First-principles data

crystal; space group; case; functional; result
tetragonal zircon BiVO4; I41/amd; Li atom occupying a vanadium lattice site (Li_V), on 1 of 6 sublattice sites; HSE06; "theoretical largest energy gap near the Fermi level 1.996 eV; theoretical HOMO-LUMO energy gap ΔE_HL 1.996 eV"
Ti3Ta3Si4; C2; Ga atom occupying a Si lattice site (GaSi) (site 3 of 3), on 1 of 12 sublattice sites; r²SCAN; density of electronic states g(E) within roughly 0.4 eV on either side of the Fermi level 0.363 states/eV per atom